Calculated properties

CuP2 (P21/c), neutral Cu vacancy, 24-atom cell, P-rich by PET-OMat-S (machine-learned potential) -> E_form 0.12 eV
W2Se3Te (P3m1), neutral H interstitial, 24-atom cell, from the pure elements by SevenNet-0 (machine-learned potential) (remark: doubtful: it includes the strain energy of another functional's geometry) -> E_form 1.03 eV
ScInAl2O6 (R3), neutral Sc vacancy, 40-atom cell, from the pure elements by LAK (remark: doubtful: it includes the strain energy of another functional's geometry) -> E_form 13.49 eV
tetragonal Zr3HfSi4S4 (I4mm), neutral vacancy on the Si sublattice, 24-atom simulation cell, with respect to the elemental phases by PET-MAD-S 1.6 (machine-learned potential) -> E_form 1.91 eV